Computed values

DFT (PBEsol) predicts that Ga-site Hg (site 2 of 2) in trigonal Ga2AlN3 (#156) (site fraction 1/8) (remark: doubtful) has a net spin magnetic moment per cell of 0.281 μ_B and a highest spin magnetic moment among all atomic sites of 0.064 μ_B.
PET-OMat-S (machine-learned potential) predicts that orthorhombic Fe2PtNi (#47) has a lowest optical phonon frequency at Γ (imaginary shown as negative) of 111.0 cm⁻¹.
DFT (PBE) predicts that a neutral Ge-on-Rh antisite defect in FeSi-type rhodium germanide (calculated in a cell of 32 atoms) has an average DOS within approximately ±0.4 eV of the Fermi level of 0.393 states/eV per atom.
DFT (PBEsol) gives tetragonal MnCoNi6 (#123) an average DOS within approximately ±0.4 eV of the Fermi level of 1.210 states/eV per atom, a spin polarization ratio near the Fermi energy of -43.89 % and a highest spin magnetic moment among all atomic sites of 3.232 μ_B.